First-principles data

Task: estimate the r2SCAN molecular dynamics result for the recoil ejection of Nb from the surface of clean Nb(100) surface (kick along the outward normal to the Nb atom, which has 9 Nb-Nb bonds to the surface and is outermost, 0.87 nm² cell at 0 K, one trajectory after a recoil of 7.7 eV).
Answer: force pulling the Nb back (at 142.44 fs) 0.69 eV/Å, force pulling the Nb back (at 178.44 fs) 0.41 eV/Å and force pulling the Nb back (at 226.44 fs) 0.22 eV/Å